DFT results

binary-encounter-Bethe (BEB) theory on Hartree-Fock orbitals with an ωB97M-V threshold gives gaseous RhCp(CO)(PMe3) (name: carbonyl(cyclopentadienyl)(trimethylphosphine)rhodium) (remark: not checked against measurements; Hartree-Fock's electronic state may differ from DFT's) a peak total electron-impact ionization cross section of 30.9 Å² and an electron energy at the peak of the ionization cross section of 76 eV.
G0W0 from r²SCAN + r²SCAN relaxation energies predicts that interstitial Mn in wurtzite AlN (P63mc) (remark: a lower state may be missing; less sure for a partly filled d or f shell; the host's gap may be too narrow; not converged with the cell's size; not checked against measurements) has a transition level above valence band (+2/+1) of 2.94 eV.
r²SCAN gives a Ga atom (bonded to 4 O; 3.02 Å from the defect) at interstitial H (charge +1; as a hydroxyl; nearest metals In at 2.6 Å, In at 2.6 Å, Zn at 2.8 Å, Ga at 3.0 Å and Ga at 3.0 Å) in amorphous InGaZnO₄ with a low mass density of 5.53 g cm⁻³ (remark: such values missed their lab check; a learned potential made the glass) a quadrupole coupling C_Q of ⁷¹Ga of 18.9 MHz and a field-gradient asymmetry η of 0.72.
r²SCAN + Landauer transport gives W substituting for Cu at the (101)[010] symmetric tilt grain boundary in θ-CuAl2 (4.34 solute atoms per nm²) (remark: this method missed its lab check on pure metals' clean boundaries; a lower structure of the clean boundary exists; the solute changed the boundary's structure; may not be converged) a specific resistance added to the clean boundary's of 1.79 fΩ m², a specific resistance of 2.45 fΩ m², a mean electron reflection probability of 70.6 % and a Landauer conductance per area of 0.2874 ×10¹⁵ S/m².
r²SCAN with HSE06 band edges predicts that C replacing O in beta-gallium oxide (C2/m) (4i Wyckoff site, 3 Ga neighbours, mean distance 1.87 Å, most favourable growth conditions, Δμ_C = 0 eV and Δμ_O = -3.37 eV relative to the elemental phases) (remark: not checked against measurements) has a formation energy with Fermi level at valence band top (charge +3) of -2.06 eV, a formation energy with Fermi level at valence band top (charge +2) of -0.29 eV, a formation energy with Fermi level at valence band top (charge +1) of 1.54 eV, a formation energy with Fermi level at valence band top (charge 0) of 3.50 eV, a formation energy with Fermi level at valence band top (charge -1) of 6.94 eV and a formation energy with Fermi level at valence band top (charge -2) of 11.94 eV.
optB88-vdW//rev-vdW-DF2 predicts that CH2CH2I adsorbed on Pt(111) (remark: the same calculation in rev-vdW-DF2 missed its lab check) has a formation energy (against CH4(g), HI(g) and H2(g)) of 0.46 eV.
rev-vdW-DF2 on r²SCAN+rVV10 geometries gives the reaction Hf-O + CH3OH → Hf-OCH3 + H-O of one molecule with one Hf-O bond in a-HfO₂ (lowest value found among bonds of this type) (remark: the same calculation in r2SCAN+rVV10 missed its lab check on reaction energies; a learned potential made the glass; the search is unsure in glasses with a metal; the attacked bond doesn't fully break) a reaction energy (from the free gas and the empty glass, negative if favourable) of 0.04 eV.
GGA-PBEsol predicts that Ni_ad on Al-terminated NiAl(100) (CsCl prototype) (most stable termination, unreconstructed) (remark: the same calculation in r2SCAN missed its lab check on pure metals' adatoms; this ideal face wouldn't be stable in equilibrium) has a migration barrier of 0.92 eV and an activation energy of diffusion, formation plus migration (stoichiometric crystal at 300 °C) of 1.28 eV.
r²SCAN predicts that aluminum substituted for scandium at the coincidence-site-lattice (CSL) interface of Al₃Sc(111) and Ti(0001) (substituting for Sc 1.3 Å from the interface plane, one antisite atom per 0.87 nm², matched at 1:4 surface cells, rotated by 0°, Ti strained by -1.6% and -1.6%) (remark: not checked against measurements; an idealized interface, with no sites tried inside the Ti) has a segregation energy from a substitutional site in bulk Al3Sc (negative if bound) of -1.60 eV.
r²SCAN+rVV10 predicts that the reaction Al-O + H2O → Al-OH + H-O of one molecule with one Al-O bond in amorphous Zr2Al2O7 (mean over 3 typical bonds) (remark: barely checked against measurements; a learned potential made the glass; probably about 0.2 eV too low, to judge by coupled cluster on molecules; the search is unsure in glasses with a metal; many such bonds gave no path; at some sites the attacked bond doesn't fully break; at some sites a higher saddle may lie on the way) has a transition-state energy (relative to the free gas and the empty glass) of 1.27 eV.
r²SCAN predicts that vacancy-assisted Ni migration in zirconium nitride (ZrN) (Fm3̄m) (substituting for N, as a complex with a vacant N site) has a Bader charge of Ni (in the lowest state) of -1.81 e, a magnetic moment of Ni (in the lowest state) of 0.0 μB, a relaxation volume (in the lowest state) of 9.9 Å³ and a shortest Ni-Zr distance (in the lowest state) of 2.37 Å.
transition-state theory on r²SCAN+rVV10 predicts that the reaction O-H* + MoO2Cl2 → O-MoO2Cl* + HCl at a full inhibitor layer of trimethoxy(phenyl)silane (bound by SiPh(OMe)3 + H* → SiC8H11O2* + CH4O; 2.1 per nm²) on amorphous SiO₂ surface with an OH density of 4.1 nm⁻² (supercell area 1.45 nm², p_gas = 10 Pa) (remark: not checked against measurements; one patch of a glass that a learned potential made; the slab has a lower form; with estimated vibrations) has a log10 of the net rate per site in s⁻¹, ignoring competing reactions (250 °C) of 1.6, a log10 of the net rate per site in s⁻¹, ignoring competing reactions (400 °C) of 1.0 and a log10 of the net rate per site in s⁻¹, ignoring competing reactions (550 °C) of 0.7.
r²SCAN+rVV10//rev-vdW-DF2 gives the reaction SiCl3N(C(CH3)(NCH3))(CH3)* → SiCl2N(C(CH3)(NCH3))(CH3)* + Cl* on Ni/Si-terminated NiSi(111) (remark: not checked against measurements; a lower, chelated state may have been missed) a reaction energy (each species adsorbed separately) of -1.95 eV.
PBEsol + Boltzmann transport with a constant mean free path predicts that YCoSi₂ (Cmcm) (r²SCAN geometry, c < a < b setting) (remark: the same calculation in r2SCAN missed its lab check; so anisotropic that a polycrystal's value can lie far from the mean) has an apparent carrier density from the size of the mean Hall coefficient at 295 K of 3.49 ×10²² cm⁻³ and a Hall mobility at 295 K per nm of mean free path of 1.42 cm²/(V s).
LDA predicts that Er-doped m-HfO₂ (P21/c), 12.5 cat% Er, with 3.12% compensating O vacancies (cell and ions relaxed to zero stress, single Hf₂₈Er₄O₆₂ SQS cell) (remark: not checked against measurements) has a shortest edge of the pseudocubic cell of 5.097 Å, a middle edge of the pseudocubic cell of 5.151 Å and a longest edge of the pseudocubic cell of 5.248 Å.
CCSD(T)//ωB97X-D3(BJ) gives electron-impact ion-pair formation from gas-phase ReO(OH) giving Re(OH)⁺ and O⁻ (remark: not checked against measurements; some of this molecule's thresholds have a large triples correction) a thermochemical threshold energy at 0 K of 13.07 eV.